Computed values

[WC] SbAlTe3 [P-1]: calculated energy band gap = 0.00 eV